Calculated properties

| Formula | Space group | System | Method | Remark | Result |
|---|---|---|---|---|---|
| 4H-SiC | P63mc | Ga on Si's site next to interstitial O, in its lowest form at each charge | HSE06 hybrid DFT | not checked against measurements | lowest principal elastic dipole moment at charge 0 (positive sign: defect expands the lattice) 14.0 eV; intermediate principal elastic dipole component, charge 0 (sign convention: positive = expansive) 15.9 eV; largest eigenvalue of the defect force-dipole tensor at charge 0 (positive when the defect expands the lattice) 32.8 eV |
| Mo-on-Al substitutional defect near the amorphous Al₂O₃/amorphous InGa₃Zn₂O₈ heterointerface | - | 0.0 Å into the amorphous InGa3Zn2O8 from interface 1, at a site bonded to 5 O | HISS | one site in one model | spacing of the (q/q−1) and (q+1/q) charge transition levels, U_eff = ε(q/q−1) − ε(q+1/q), at q = +2 1.29 eV |
| NO adsorbed on Ru(0001) precovered with 1.9 (Cp) per nm² | - | 1.59 nm² cell | RPBE//rev-vdW-DF2 | the same calculation in rev-vdW-DF2 missed its lab check on clean surfaces | ΔE_ads (negative for stable adsorption) -2.21 eV |
| clean wurtzite ZnO(101̄0) | - | C atom (bonded to 2 H, O and C) of intact adsorbed EtOH, coverage 0.75 per nm² | r2SCAN ΔSCF on r2SCAN+rVV10 geometries | - | C 1s core ionization energy (relative to the vacuum level of the surface with no adsorbate, calibrated using one experimental peak) 292.03 eV |